Within r2SCAN, the neutral tantalum vacancy (V(Ta)) (next to 6 N) in C1 N3 Nb2 Ta2 in #156 (32-atom supercell, elemental reference states) is found to have an E_form of 3.70 eV.
A neutral germanium antisite on the silicon site (Ge(Si)) (next to 1 Ge and 3 Sn) in Ge1 Si1 Sn2 in #156 (32-atom supercell, elemental reference states) was studied in LDA (remark: doubtful: it includes the strain energy of another functional's geometry), where its E_form equals -0.23 eV.
Within PBE, the neutral silver vacancy (V(Ag)) (site 1 of 2) in Ag3 In1 in #65 (in-plane strain: +0.5% biaxial, plane: (110), cell size: 32 atoms, μ_In at the In-rich limit) (remark: doubtful: it includes the strain energy of another functional's geometry) is found to have an E_form of 0.33 eV.
Within LDA, a neutral tantalum antisite on the molybdenum site (Ta(Mo)) (next to 6 Te) in Mo3 S6 Ta1 Te2 in #187 (36-atom supercell, elemental reference states) (remark: doubtful: it includes the strain energy of another functional's geometry) is found to have an E_form of 0.02 eV.
The neutral silicon vacancy (V(Si)) (next to 4 Si) in Ge1 Si3 in #166 (32-atom cell, Ge-rich growth conditions) was studied in MACE-MPA-0 (machine-learned potential), where its E_form equals 2.66 eV.
The neutral titanium vacancy (V(Ti)) in 1T-TiS2 (in-plane strain: +1.5% biaxial, plane: (0001), cell size: 27 atoms, μ_S at the S-rich limit) was studied in PBE+D3(BJ), where its E_form equals 3.26 eV.
A neutral Si-on-C antisite (site 5 of 6) in SnSi5C6 in P3m1 (48-atom cell, from the pure elements) was studied in PBEsol, where its E_form equals 3.68 eV.
Within revPBE+D3(BJ), a neutral arsenic interstitial (As(i)) in Al6 As5 Sb1 in #156 (36-atom supercell, elemental reference states) (remark: doubtful: it includes the strain energy of another functional's geometry) is found to have an E_form of 2.41 eV.
Within PBEsol, the neutral oxygen vacancy (V(O)) (next to 1 Ge and 2 Si) in Ge1 O4 Si1 in #113 (24-atom supercell, elemental reference states) is found to have an E_form of 5.21 eV.
Within r2SCAN, the neutral selenium vacancy (V(Se)) (site 3 of 3) in Pb2 S3 Se3 Sn4 in #6 (24-atom supercell, elemental reference states) (remark: doubtful: it includes the strain energy of another functional's geometry) is found to have an E_form of 2.30 eV.
A neutral bromine antisite on the iodine site (Br(I)) in Br3 I3 La2 in #143 (24-atom supercell, elemental reference states) was studied in PBE (remark: doubtful: it includes the strain energy of another functional's geometry), where its E_form equals -0.68 eV.
Neutral interstitial hydrogen (H(i)) in O3 Y2 in #167 (30-atom cell, O-rich growth conditions) was studied in WC (remark: doubtful: it includes the strain energy of another functional's geometry), where its E_form equals 2.17 eV.
Within LDA, neutral interstitial hydrogen (H(i)) in AlB2-type TaB2 in #191 (24-atom cell, Ta-rich growth conditions) is found to have an E_form of 2.30 eV.
The neutral tellurium vacancy (V(Te)) in Co1 Te2 in #58 (24-atom cell, Te-rich growth conditions) was studied in RPBE (remark: doubtful: it includes the strain energy of another functional's geometry), where its E_form equals 0.81 eV.
Within PBE, a neutral S-on-Se antisite in MgCdSSe in Pmm2 (32-atom cell, from the pure elements) (remark: doubtful: it includes the strain energy of another functional's geometry) is found to have an E_form of -0.39 eV.
A neutral Pt vacancy in PtCu5 in Cmmm (36-atom cell, Pt-rich) was studied in PET-OMat-S (machine-learned potential), where its E_form equals 1.67 eV.
Within SevenNet-l3i5 (machine-learned potential), a neutral Nb interstitial in NbS2Cl2 in C2/m (30-atom cell, from the pure elements) (remark: doubtful: it includes the strain energy of another functional's geometry) is found to have an E_form of 0.29 eV.
Within PBE+D3(BJ), a neutral gallium antisite on the indium site (Ga(In)) (site 3 of 3) in Ga1 In3 Se4 in #156 (32-atom supercell, elemental reference states) is found to have an E_form of -0.12 eV.
The neutral zinc vacancy (V(Zn)) (3-fold site) in Ge1 O4 Zn3 in #160 (32-atom supercell, elemental reference states) was studied in rev-vdW-DF2, where its E_form equals 0.77 eV.
Within PET-MAD-S 1.6 (machine-learned potential), the neutral nitrogen vacancy (V(N)) in Mo1 N2 Zr1 in #187 (36-atom supercell, elemental reference states) is found to have an E_form of 2.55 eV.
The neutral arsenic vacancy (V(As)) (site 2 of 5) in Al4 As5 Ga2 P1 in #156 (36-atom supercell, elemental reference states) was studied in PBEsol (remark: doubtful), where its E_form equals 3.20 eV.
A neutral Mo-on-W antisite (site 2 of 2) in W2MoN3 in Amm2 (30-atom cell, from the pure elements) was studied in SevenNet-l3i5 (machine-learned potential), where its E_form equals -0.66 eV.
The neutral lithium vacancy (V(Li)) (3-fold site) in Bi1 Li2 Nb1 O6 in #146 (40-atom supercell, elemental reference states) was studied in PBE, where its E_form equals 5.20 eV.
Within r2SCAN, the neutral chromium vacancy (V(Cr)) in C2 Cr1 Ti1 in #166 (28-atom supercell, elemental reference states) (remark: doubtful: it includes the strain energy of another functional's geometry) is found to have an E_form of 4.40 eV.
Within PBEsol+D3(BJ), a neutral aluminum antisite on the indium site (Al(In)) in Al1 In1 N2 in #122 (32-atom supercell, elemental reference states) (remark: doubtful: it includes the strain energy of another functional's geometry) is found to have an E_form of -2.60 eV.
A neutral platinum antisite on the tin site (Pt(Sn)) in Pt1 S7 Se1 Sn3 in #160 (24-atom supercell, elemental reference states) was studied in r2SCAN, where its E_form equals 0.00 eV.
A neutral indium antisite on the gallium site (In(Ga)) (site 2 of 2) in Al1 Ga1 In2 N4 in #156 (48-atom supercell, elemental reference states) was studied in PBEsol, where its E_form equals 0.97 eV.
Within MACE-MPA-0 (machine-learned potential), a neutral Al interstitial in GaAl4As5 in Cm (30-atom cell, from the pure elements) is found to have an E_form of 2.02 eV.
A neutral Sc vacancy (site 1 of 3) in YSc3O6 in R3 (40-atom cell, from the pure elements) was studied in PET-OMat-S (machine-learned potential), where its E_form equals 13.00 eV.
A neutral N vacancy (next to 3 In and 3 Y) in YIn2N3 in P-3m1 (24-atom cell, from the pure elements) was studied in PBEsol, where its E_form equals 2.83 eV.
Within r2SCAN, neutral interstitial hydrogen (H(i)) in S1 Se1 Te2 W2 in #156 (24-atom supercell, elemental reference states) (remark: doubtful: it includes the strain energy of another functional's geometry) is found to have an E_form of 1.03 eV.
Neutral interstitial xenon (Xe(i)) in Hf1 O8 Ti3 in #21 (36-atom supercell, elemental reference states) was studied in r2SCAN, where its E_form equals 8.38 eV.